Computed values

SnSb2Te4 (R-3m), Re substituting for Sn, 1 in 4 by optB86b-vdW (remark: doubtful: it includes the strain energy of another functional's geometry) => substitution energy E_sub 3.2 eV